1. Ti3AlGe in Pm-3m: WC formation energy from the elements 0.2 eV atom⁻¹
2. LuScTa2O8 in P2, -3% uniaxial strain along [001], other dimensions held: GGA-PBEsol strain-induced change in total energy 10.47 meV/atom, stress along the uniaxial loading direction (positive for tension) -9.103 GPa